Computed values

Crystal & Space group & Functional & Result \\
\hline
BaTiN₂ & P4/nmm & HISS & calculated bandgap 2.43 eV \\
MgLaAuZn & Imm2 & PET-OMat-S (machine-learned potential) & average volume per atom 22.7 A^3/atom \\
LiRhS2 & P-3m1 & PET-MAD-S 1.6+D3(BJ) (machine-learned potential) & lowest optical-branch frequency at the BZ center (negative for an imaginary mode) 209.8 1/cm \\
Ti₂Ni₂GeSi & P4mm & r2SCAN+rVV10 & N(E) within ~0.2 eV of E_F 0.479 states/eV per atom \\